Calculated properties

[HSE12] intermetallic Ti4MoCo3(110) [P4/mmm, no. 123], 4.3 Å film (remark: doubtful: it includes the strain energy of another functional's geometry): surface energy = 2.22 J/m²
[HSE] KTlSe3 [Cmc21], (110) surface, 18.0 Å film: surface energy = 0.13 J/m²
[GGA-PBEsol] intermetallic Cu3Al(11-20) [P3m1, no. 156], 6.6 Å film: surface energy = 1.50 J/m²
[r²SCAN+D3(BJ)-ATM] yttrium palladium germanide YPdGe2 [P2_1/m, no. 11], (110) face, 8.6 Å film: surface energy = 1.11 J/m²
[MACE-MPA-0+D3(BJ) (machine-learned potential)] gold copper gallium oxide AuCuGa2O4 [P-6m2, no. 187], (11-20) face, 6.0 Å film: surface energy = 1.17 J/m²
[DFT-LDA] CaZnPH(11-20) [R-3m, no. 166], 6.0 Å film (remark: doubtful: it includes the strain energy of another functional's geometry): surface energy = 1.03 J/m²
[r²SCAN] intermetallic LuAg4(100) [I4/m, no. 87], 9.9 Å film: surface energy = 1.36 J/m²
[WC] Y2NBi(100) [P4/nmm, no. 129], 11.3 Å film (remark: doubtful: it includes the strain energy of another functional's geometry): surface energy = 1.13 J/m²
[HSE] Ag7Cu3 [Amm2], (010) surface, 4.0 Å film (remark: doubtful: it includes the strain energy of another functional's geometry): surface energy = 0.96 J/m²
[optB88-vdW] intermetallic Ti2MoAu(110) [Fm-3m, no. 225], 8.9 Å film (remark: doubtful: it includes the strain energy of another functional's geometry): surface energy = 2.11 J/m²
[DFT-LDA] intermetallic AgIn8(100) [I4/mmm, no. 139], 9.8 Å film (remark: doubtful: it includes the strain energy of another functional's geometry): surface energy = 0.49 J/m²
[DFT-LDA] YAlSi [P-62m], (10-10) surface, 12.1 Å film (remark: doubtful: it includes the strain energy of another functional's geometry): surface energy = 1.49 J/m²
[GGA-PBEsol] Bi3SeS3(010) [P2_1/m, no. 11], 5.7 Å film: surface energy = 0.41 J/m²
[HSE] intermetallic AuSn(001) [Pnma, no. 62], 5.6 Å film (remark: doubtful: it includes the strain energy of another functional's geometry): surface energy = 0.51 J/m²
[GGA-PBEsol] cobalt silver selenide Co4AgSe8 [F-43m, no. 216], (001) face, 5.0 Å film: surface energy = 0.39 J/m²
[WC] TiNi2Sn [Fm-3m], (110) surface, 6.4 Å film (remark: doubtful: it includes the strain energy of another functional's geometry): surface energy = 1.87 J/m²
[GGA-PBEsol] intermetallic Ni7Al(100) [I4/mmm, no. 139], 8.7 Å film: surface energy = 2.63 J/m²
[MACE-MPA-0 (machine-learned potential)] BaRhTeO6(11-20) [P312, no. 149], 5.2 Å film: surface energy = 0.87 J/m²
[r²SCAN+SOC] intermetallic AuZn5(10-10) [P-62m, no. 189], 8.2 Å film (remark: doubtful: it includes the strain energy of another functional's geometry): surface energy = 0.97 J/m²
[r²SCAN] hafnium gallium nitride Hf2GaN [R-3m, no. 166], (11-20) face, 6.4 Å film: surface energy = 2.01 J/m²
[HSE] scandium hafnium titanium antimonide ScHfTi2Sb2 [I4mm, no. 107], (100) face, 5.9 Å film (remark: doubtful: it includes the strain energy of another functional's geometry): surface energy = 1.71 J/m²
[GGA-PBEsol] filled β-Mn-type Mo3Pt2N(001), 3.4 Å film: surface energy = 2.99 J/m²
[HSEsol] MoRu2 [P63/mmc], (0001) surface, 13.0 Å film (remark: doubtful: it includes the strain energy of another functional's geometry): surface energy = 2.34 J/m²
[GGA-PBEsol] Sc2AsSe(11-20) [R-3m, no. 166], 3.8 Å film: surface energy = 1.12 J/m²
[GGA-PBEsol] intermetallic Zn2Ga2Al3(100) [C2/m, no. 12], 5.7 Å film: surface energy = 0.84 J/m²
[DFT-LDA] intermetallic Ta2Co3Cu3(010) [Cm, no. 8], 9.0 Å film (remark: doubtful: it includes the strain energy of another functional's geometry): surface energy = 3.20 J/m²
[HSE] layered LiMoO2(10-10) [R-3m, no. 166], 5.6 Å film (remark: doubtful: it includes the strain energy of another functional's geometry): surface energy = 1.67 J/m²
[MACE-MPA-0 (machine-learned potential)] ScCoGe [P-62m], (10-10) surface, 11.0 Å film: surface energy = 1.80 J/m²
[GGA-PBEsol] MgHgS2 [Pna21], (100) surface, 3.5 Å film: surface energy = 0.32 J/m²
[vdW-DF-cx] RbFeO6I [P312], (11-20) surface, 5.0 Å film (remark: doubtful: it includes the strain energy of another functional's geometry): surface energy = 0.84 J/m²
[GGA-PBEsol] magnesium lead tin selenide MgPb2Sn2Se5 [Imm2, no. 44], (100) face, 8.3 Å film: surface energy = 0.35 J/m²
[PBEsol+D3] Ca5S4Se [C2/m], (010) surface, 6.0 Å film (remark: doubtful: it includes the strain energy of another functional's geometry): surface energy = 1.28 J/m²